rev-vdW-DF2 gives NH2NH on NH/Ru(0001) at a precoverage of 9.8 NH/nm² (surface cell area 1.02 nm²) (remark: this method missed its lab check on clean surfaces; the layer rearranges into a higher form than its reference, and a lower one may exist) an energy of formation from NH3(g) and H2(g) of 1.77 eV and a weakening of adsorption relative to the clean surface (positive if weaker) of 1.73 eV.
HSE06 ΔSCF on r2SCAN geometries gives V_Ga-V_As in CuAu-I ordered InGaAs2 (space group P-4m2) (In and Ga in alternate (001) planes (the real alloy is mostly random), charge -2, atom: In with 3 As at 2.69 to 2.76 Å and 1 In at 3.02 Å, 2.1 Å from the defect) (remark: such values missed their lab check, which had only other elements; one k-point can split like atoms by about 0.3 eV) a change in indium 3d binding energy from its perfect-crystal value of -0.38 eV.
r2SCAN+rVV10//rev-vdW-DF2 predicts that cyclo[CH2CH2CH2CHCH](ads) on Ir(111) (remark: the same calculation in rev-vdW-DF2 missed its lab check) has an adsorption energy (negative values indicate binding) of -1.84 eV and an energy of formation from CH4(g) and H2(g) of 3.59 eV.
ωB97M-V//ωB97X-D3(BJ) predicts that the reaction MoCl4Br⁺(g) → MoCl3Br(g) + Cl⁺(g) (remark: not checked against measurements) has an energy of dissociation at 0 K of 5.30 eV.
r2SCAN+rVV10 predicts that the band of the Hf-Cl stretch of Cl bonded to Hf (mixed with the motion of the slab's own bonds; 2 modes per cell) at the reacting site after the step Si-H* + HfCl4 → Si-HfCl3* + HCl on 4H-SiC(0001) with one Si–H bond at every outermost Si atom (cell area 1.0 nm²) (remark: the product may have lower forms) has an average interatomic distance in the bonds that stretch of 2.316 Å and a bond-parallel Cartesian force constant k∥ between the two bonded atoms of 14.8 eV/Å².
harmonic transition-state theory on optB88-vdW//rev-vdW-DF2 gives ring opening of adsorbed cyclo[C(CH2CH3)(O)CCCHCH] to CH3CH2C(C)(O)CHCHC* on Rh(211) (remark: the same calculation in rev-vdW-DF2 missed its lab check on barriers) a log10(k1/s⁻¹), forward step, T = 200 °C of 6.8, a log10(k1/s⁻¹), forward step, T = 300 °C of 7.9, a log10(k1/s⁻¹), forward step, T = 400 °C of 8.7 and a lg(k_rev/s⁻¹) at 300 °C of 2.6.
rev-vdW-DF2 predicts that Al(CH3)2 adsorbed on Al-terminated RuAl(100) precovered with 22.3 Ru per nm² (1.07 nm² cell) (remark: the program warned about an electronic state; an adsorbed state may be short-lived; the layer is metastable) has a closest Al(ads)–Ru(surf) contact of 2.52 Å, a closest C(ads)–Ru(surf) contact of 2.17 Å, a length of the Al–C bond in the adsorbed state of 2.35 Å and a length of the longest C-H bond within the adsorbed species of 1.12 Å.
PBEsol on r2SCAN geometries gives Al at an Ti site in a-Ti35Al15N50 (average over sites) (remark: not checked against measurements; a learned potential made the glass; some hops end in hardly any well; sites were chosen for an easy hop of the host's atom) a vacancy exchange barrier with a neighboring Ti vacancy of 0.40 eV and a vacancy-assisted diffusion activation energy measured from the Ti self-diffusion value (difference of migration barriers, less the binding to the vacancy) of -0.35 eV.
ωB97X-D3(BJ) gives the gas-phase addition MoO2(acac)2 + H2O → MoO(acac)2(OH)2 (acac: acetylacetonate) a ΔS of reaction at 1 bar and 298 K of -138.8 J/(mol K) and a ΔZPVE from reactants to products of 6.0 kJ mol⁻¹.
DD-PBE0 on HSE06 geometries gives Mn_i-B_Si in silicon (Si) (charge 0, spin 2, about Cs symmetry, nucleus: Si with 4 Si at 2.35 to 2.47 Å and 1 Mn at 2.41 Å, 2.41 Å from the atom with the most spin) (remark: the isotropic part lacks core polarization) an isotropic hyperfine constant a(²⁹Si) of 9.37 MHz and an A_dip(²⁹Si) (A∥ = A_iso + 2A_dip) of 1.56 MHz.
HSE06 gives H_i-F_O in quartz (silica) (space group P3221) (minimum-energy configuration at every charge state) (remark: not checked against measurements) a change in defect formation energy at -1.5% volumetric strain under hydrostatic deformation, charge state 0 of 83 meV, a change in defect formation energy at +1.5% volumetric strain under hydrostatic deformation, charge state 0 of -78 meV, a formation energy at -2% (001) biaxial strain relative to the unstrained crystal, q = 0 of 220 meV, a formation energy at +2% (001) biaxial strain relative to the unstrained crystal, q = 0 of -189 meV, a formation enthalpy change of the defect in charge state 0 with uniaxial loading along [100] to -1% strain, preferred orientation of 25 meV and a formation enthalpy change of the defect in charge state 0 with uniaxial loading along [100] to +1% strain, preferred orientation of -63 meV.
r2SCAN+rVV10 predicts that the etch step (*Ge)(*GeH)(*Si)SiF + HF(g) + H2O(g) → (*Ge)(*GeH)SiF2 + *SiH + H2O(g) (HF breaking the Si-Si back bond, with H2O as the proton's relay) on H/Si0.5Ge0.5(100)-(2×1) at a coverage of one H on each dimer atom (Si site with initial bond lengths Si–F 1.61 Å, Si–Si 2.36 Å, Si–Ge 2.40 and 2.46 Å, cleavage of the 2.36 Å bond, 1.22 nm² surface cell) (remark: its k-points omit Γ, so the gap may be too wide; one random arrangement of the alloy) has a theoretical energy gap Eg of the thin slab with its surface states prior to the reaction of 1.63 eV and a theoretical gap between the highest occupied and lowest unoccupied levels of the thin slab, surface states included, after the step and loss of any gaseous product of 1.76 eV.